Computed values

Formula & Space group & Method & ε′(633 nm) & Optical dielectric constant (imaginary part, 633 nm) \\
\hline
Ba$_2$LaYS$_4$ & #10 & r2SCAN+rVV10 & 0.31 & 1.1 \\
trigonal Pt2AuTe3 & P-3m1 & DFT (r2SCAN) & -4.2 & 33 \\
Y$_4$AuC$_2$S & #187 & DFT (r2SCAN) & 13 & 11 \\
Hf$_4$RhIr$_2$ & #166 & DFT (r2SCAN) & -0.25 & 17 \\
Bi$_4$Te$_3$ & #166 & r2SCAN+rVV10 & 15 & 50 \\
Sr$_2$RhPd$_4$Sb$_3$ & #115 & DFT (r2SCAN) & -7.3 & 11 \\
Ca$_2$Pd$_5$Cu$_2$Ge & #127 & DFT (r2SCAN) & -2.2 & 21 \\
ZnGaAl$_5$ & #123 & DFT (r2SCAN) & -36 & 35 \\
LaIr & #62 & DFT (r2SCAN) & 1.8 & 34 \\
Sc$_2$Rh$_4$GaGe & #123 & DFT (r2SCAN) & 3.7 & 20 \\
Hf$_2$Ir$_6$B & #225 & DFT (r2SCAN) & 14 & 18 \\
Sc$_2$AgS & #63 & DFT (r2SCAN) & -6.9 & 8.9 \\
La$_4$RuSeS$_2$ & #10 & r2SCAN+rVV10 & 7.1 & 8.1 \\
LaAuAsO & P4/nmm & DFT (r2SCAN) & 7.1 & 0.75 \\
BaPd4SbAs2 & P4/mmm & DFT (r2SCAN) & -7.4 & 11 \\
V6MnFe & P4/mmm & DFT (r2SCAN) & 5.8 & 34 \\